When a Si dangling bond (backed by three Si, a centre of the Pb family) near the interface of SiO2 on strained Si0.75Ge0.25(110), lattice-matched in-plane to Si (0.9 Å into the Si0.75Ge0.25 from interface 1, total charge 0, reaction: Si-H + H′2 → Si-H′ + HH′) is calculated with HISS (remark: one path at one site in one model; the same calculation in HSE06 missed its lab check), the forward energy barrier is 2.82 eV, the reverse barrier is 2.81 eV and the reaction energy is 0.01 eV.